epsilon-InSe, (0001) biaxial strain, ε = -1.5% by PBE+D3(BJ) -> E(ε) − E(0) 3.749 meV/atom, average of the two in-plane principal stresses (tension taken as positive) -1.228 GPa